DFT results

Task: estimate the r²SCAN result for VWSe2Te2 in P3m1 (with the lattice vectors of WMoSe2Te2).
Answer: magnetic moment 0.16 μB per atom

Task: estimate the LDA result for Sc2ZnS2Se2 in Cmm2 (with the lattice vectors of ZnAl2S2Se2) (remark: without LO-TO splitting).
Answer: highest optical phonon frequency at Γ 392 cm-1

Q: What does GGA-PBE give for NbMoSe4 in Cmmm?
A: The near-Fermi-level density of states (DOS, window half-width ≈ 0.2 eV) is 0.771 states/eV per atom.

Q: What does HSE give for Sr2ScNbO6 in P4/mmm?
A: The computed minimum direct band gap is 2.230 eV.

Q: What does GGA-PBEsol give for Fe in Fm-3m?
A: The elastic modulus C44 is 261.6 GPa, the polycrystalline transverse sound velocity is 4.487 km/s and the θD^el is 689.7 K.
When Fe (Im-3m) is measured, the transverse speed of sound is 3240 m/s (298 K, Armco iron). When Fe (α, Im-3m) is measured, the Debye temperature is 467 K (bulk).

Task: estimate the GGA-PBE result for Ir4GeSi3 in Pm.
Answer: density 12.96 g/cc, nearest-neighbor distance averaged over all atoms 2.440 Å, a-axis lattice constant 5.588 Å, lattice parameter b 3.361 Å, unit-cell edge length c 6.314 Å and interaxial angle β in the conventional cell 90.09 degrees

Q: What does GGA-PBEsol give for NiCoPtSi6 in I4mm (under an applied pressure of 6 GPa)?
A: The V/N is 13.3 Å3/atom.

Task: estimate the revPBE+D3(BJ) result for Mg2GeSiN4 in Pc (+0.75% uniaxial strain parallel to [100]).
Answer: computed bandgap 3.72 eV